triclinic ordered AuAl₀.₅Ga₀.₅S₀.₅Se₁.₅ (space group P1, No. 1), in the unit cell of Ag₂AlGaSSe₃; MN15-L; theoretical lowest direct bandgap: 2.333 eV
Bi3SbSe3 (space group P21/m); PET-OMAD-S (machine-learned potential) (remark: without LO-TO splitting); maximum zone-center phonon frequency (no LO-TO splitting): 170 cm⁻¹
rhombohedral CaAl₂ZrO₆ (space group R3, No. 146); GAM; formation enthalpy: -2.5 eV atom⁻¹
tetragonal Ni₂Ge (space group P4/nmm, No. 129); PET-OMat-S (machine-learned potential); formation enthalpy: -0.3 eV atom⁻¹ [lab value: Ni2Ge (Pnma): formation enthalpy -111 kJ/mol]
Ti3Sn (space group Pmmn), +2% uniaxial strain along [001]; r²SCAN; DOS within ~0.2 eV of EF: 1.053 states/eV per atom; total energy per atom referenced to zero strain: 3.580 meV per atom; stress along the uniaxial loading direction (positive for tension): 3.401 GPa
tetragonal CaTiO₃ perovskite; HSE06; theoretical energy band gap: 3.8 eV [lab value: CaTiO3 (Pnma): band gap 3.4 eV (n-type)]
TlPbI3 (space group Pnma); WC (remark: doubtful: it includes the strain energy of another functional's geometry); formation enthalpy: -0.9 eV atom⁻¹
rhombohedral Be₂Zn₃S₅ (space group R3m, No. 160); PBEsol; theoretical lowest direct bandgap: 2.740 eV